Calculated properties

Formula & Case & Theory & Remark & Result \\
\hline
Si3N4 (β phase) (10-10), bare prior to replacing 2 N with 3 O (0.8 per square nanometre) & recoil ejection of O from the surface, 9.445 eV O recoil perpendicular to and away from the surface, outermost site, 2 O–Si surface bonds, cell area 1.32 nm², 0 K, one run & r²SCAN molecular dynamics & - & attractive force drawing O back to the surface after 5.27 fs 6.75 eV/Å; attractive force drawing O back to the surface after 11.93 fs 6.01 eV/Å; attractive force drawing O back to the surface after 21.81 fs 2.42 eV/Å; attractive force drawing O back to the surface after 33.72 fs 1.03 eV/Å; attractive force drawing O back to the surface after 53.19 fs 0.43 eV/Å; attractive force drawing O back to the surface after 75.65 fs 0.22 eV/Å \\
bare amorphous Al2O3 & recoil ejection of O from the surface, kick along the outward normal to the O atom, which has 2 O-Al bonds to the surface and is outermost, 1.11 nm² cell at 0 K, one trajectory after a recoil of 11.21 eV & r²SCAN molecular dynamics & a learned potential made the glass & attractive force drawing O back to the surface after 4.73 fs 4.76 eV/Å; attractive force drawing O back to the surface after 10.04 fs 6.02 eV/Å; attractive force drawing O back to the surface after 15.4 fs 4.55 eV/Å; attractive force drawing O back to the surface after 23.35 fs 1.77 eV/Å; attractive force drawing O back to the surface after 32.5 fs 1.46 eV/Å; attractive force drawing O back to the surface after 44.69 fs 0.96 eV/Å \\
fluorinated anatase TiO2(001), with 4.7 terminal F per nm² & recoil ejection of O from the surface, kick along the outward normal to the O atom, which has 3 O-Ti bonds to the surface and lies 1.90 Å below the highest atom, 1.28 nm² cell at 0 K, one trajectory after a recoil of 13.44 eV & r²SCAN molecular dynamics & - & attractive force drawing O back to the surface after 4.3 fs 3.64 eV/Å; attractive force drawing O back to the surface after 8.93 fs 5.82 eV/Å; attractive force drawing O back to the surface after 13.35 fs 6.54 eV/Å; attractive force drawing O back to the surface after 19.82 fs 3.25 eV/Å; attractive force drawing O back to the surface after 27.53 fs 2.72 eV/Å; attractive force drawing O back to the surface after 36.82 fs 1.94 eV/Å \\
clean Al(111) surface after addition of 7.3 O/nm² & recoil ejection of O from the surface, 10.56 eV O recoil perpendicular to and away from the surface, outermost site, 3 O–Al surface bonds, cell area 0.83 nm², 0 K, one run & r²SCAN molecular dynamics & - & attractive force drawing O back to the surface after 57.34 fs 0.56 eV/Å; attractive force drawing O back to the surface after 72.28 fs 0.38 eV/Å; attractive force drawing O back to the surface after 88.89 fs 0.23 eV/Å \\